Computed values

## gas-phase dissociation SiMe3(vinyl) → SiMe2(vinyl) + CH3
CCSD(T)//ωB97X-D3(BJ) results
remark: not checked against measurements
bond strength (BDE, 0 K): 3.87 eV

## α-cristobalite SiO2(101) with 4.9 single silanols per nm², etch step (*NH)SiF3 + HF(g) + H2O(g) → *NH2 + H2O(g) + SiF4(g) (HF breaking the last Si-N back bond, with H2O as the proton's relay), 1.63 nm² cell
r2SCAN+rVV10 results
remark: this method missed its lab check on barriers; a lower path may exist
reaction barrier measured from the adsorbed initial state: 0.76 eV
transition-state energy relative to the separated reactants: -0.59 eV
reverse barrier from an intermediate: 0.98 eV
overall activation energy (maximum energy rise from any state to any later state, desorption included): 0.91 eV

## hexagonal ruthenium (space group #194), in compression along [10-10], other stresses relaxed
RPBE results
remark: past the first instability in r2SCAN
true compressive stress at 11.5% compression: 60.3 GPa
true compressive stress at 12% compression: 60.4 GPa
true compressive stress at 12.5% compression: 59.0 GPa

## In2O3(111) (bixbyite, clean surface), reacted MoO2Cl2 (split into ClMoO2 (on In and O) and Cl (on In)), coverage 0.56 per nm²
r2SCAN on r2SCAN+rVV10 geometries results
remark: other products may be lower
vacuum level (VL) shift due to the adsorbate, referenced to the adsorbate-free surface: 0.12 eV

## formation of [Cu(C2H3N3)(H2O)2]⁺ from [Cu(H2O)4]⁺ and C2H3N3 in water with loss of 2 H2O, ligand, in any protonation state: 1,2,4-triazole
PBE0-D3(BJ)/SMD//B3LYP-D4 with no outer waters results
remark: the same calculation in ωB97M-V/SMD missed its lab check; the method's mean absolute error on like measurements is 8.8 log units
log₁₀ K_bind (25 °C): 6.1

## gas-phase reaction TiCl3(NC4H8) → TiCl3 + NC4H8, NC4H8: pyrrolidino
a collision-limit estimate on ωB97M-V//PBE0-D3(BJ) results
remark: not checked against measurements; unsure, as CCSD(T) disagrees
upper-limit estimate of log10(k_∞ / s⁻¹) at T = 200 °C: -11.7
upper-limit estimate of log10(k_∞ / s⁻¹) at T = 300 °C: -6.3
upper-limit estimate of log10(k_∞ / s⁻¹) at T = 400 °C: -2.5

## baddeleyite-type hafnium oxide, (N_O–H_i) defect complex, charge -1, spin 1/2, on the O site with 3 Hf at a mean 2.08 Å, about C1 symmetry, nucleus: H with 1 N at 1.03 Å and 2 Hf at 2.39 to 2.48 Å, part of the defect, 2.39 Å from the atom with the most spin
PBEsol on HSE06 geometries results
remark: this charge is never the stable one
A_iso(¹H): 5.44 MHz
¹H anisotropic hyperfine constant b (A∥ = a + 2b): 1.43 MHz
N↑ − N↓ in the atom's Voronoi cell: 0.011 electrons

## gaseous ZrCpBr3⁻, doublet, anion of: tribromo(cyclopentadienyl)zirconium
ωB97X-D3(BJ) results
Hirshfeld atomic charge of Zr: 0.32 e
q_Hirshfeld(Cp): -0.27 e
Hirshfeld q_min(Br): -0.36 e
most positive bromine Hirshfeld atomic charge: -0.33 e
Hirshfeld spin density on Zr: 0.66
sum of Hirshfeld atomic spin populations over the Cp ligand: 0.18

## gaseous OF, name: oxygen monofluoride
PBE0-D3(BJ)//ωB97X-D3(BJ) results
remark: not checked against measurements
first vertical ionization energy: 12.98 eV
EA_v: 1.61 eV
anion vertical electron detachment energy (VEDE): 2.38 eV

## SnHBr2 + H⁻ channel of DEA to gaseous SnH2Br2
B2GP-PLYP-D3(BJ)//ωB97X-D3(BJ) results
remark: not checked against measurements
reaction threshold energy from thermochemistry at 0 K: 2.37 eV

## dissociation of adsorbed W(CH3)Br into adsorbed W(CH3) and Br on W(110)
RPBE//rev-vdW-DF2 results
remark: this method puts whole depositions too far uphill
reaction energy with each species adsorbed separately: 0.16 eV

## gas-phase dissociative ionization e⁻ + SnMe2(OMe) → SnMe(OMe)⁺ + CH3 + 2 e⁻
r2SCAN-D4//ωB97X-D3(BJ) results
remark: not checked against measurements
reaction threshold energy from thermochemistry at 0 K: 9.07 eV